Computed values

HSE06//r²SCAN+rVV10 predicts that the removal of one surface atom as SiBr4(g) on β-Si3N4(10-10) (bare starting surface) after loss of 3.0 N/nm² and uptake of 3 Br per N lost (1.32 nm² cell) (remark: not checked against measurements; a rebuilt layer, which a real surface needn't reach; an upper bound; this coverage is unstable against its neighbours, or a lower structure was missed) has a minimum removal energy over the sites sampled, any ligands coming from the surface of 4.60 eV.
r²SCAN predicts that TaAl3 (tantalum trialuminide) (space group I4/mmm, No. 139) (D022 structure, in shear on (110) along [1-10], other stresses relaxed) (remark: past the first instability in r2SCAN) has a strain energy at 17.5% shear strain of 114.5 meV atom⁻¹, a strain energy at 18.8% shear strain of 129.6 meV atom⁻¹, a strain energy at 21% shear strain of 154.3 meV atom⁻¹ and a strain energy at 24.5% shear strain of 190.3 meV atom⁻¹.
HSE06 predicts that F on O's site next to interstitial F in monoclinic ZrO2 (space group P21/c) (charge +1, spin 1/2, on the O site with 3 Zr at a mean 2.09 Å, about C1 symmetry, nucleus: F with 3 Zr at 2.23 to 2.25 Å, 1 F at 2.24 Å and 3 O at 2.44 to 2.54 Å, part of the defect, 3.53 Å from the atom with the most spin) has a spin density integrated over the atom's Voronoi cell of 0.000 electrons and a N_p↑ − N_p↓ in the atom's PAW sphere of 0.001 electrons.
optB88-vdW//rev-vdW-DF2 gives CH2CH2I adsorbed on Mo(110) precovered with 3.6 PF3 per nm² (1.12 nm² cell) (remark: the same calculation in rev-vdW-DF2 missed its lab check on clean surfaces) a formation energy referenced to gas-phase CH4, HI and H2 of -0.24 eV.